DFT results

orthorhombic CuMnAsS4 (Imma) by r2SCAN -> vibrational free energy F_vib at T = 50 K 36 meV per atom, vibrational free energy F_vib at T = 100 K 33 meV per atom, vibrational free energy F_vib at T = 200 K 18 meV per atom, vibrational free energy F_vib at T = 298 K -9 meV per atom, vibrational free energy F_vib at T = 600 K -131 meV per atom, vibrational free energy F_vib at T = 1000 K -352 meV per atom
Zn2TaN3 (Cmc21) by r2SCAN -> 1D u_rms(Zn) at 298 K 0.082 Å, 1D u_rms(Ta) at 298 K 0.062 Å, 1D u_rms(N) at 298 K 0.076 Å